Simulation summary

Sc6CoP2 in P-62m | r2SCAN meta-GGA | mean Bader charge (Sc) 1.29 e | mean Bader charge (Co) -3.28 e | mean Bader charge (P) -2.23 e
Hg3SeS2 in Cc | r2SCAN+rVV10 | elastic constant (C11) 80.9 GPa | elastic constant (C12) 49.8 GPa | elastic constant (C13) 45.5 GPa | elastic constant (C22) 80.7 GPa | elastic constant (C23) 45.6 GPa | elastic constant (C33) 84.6 GPa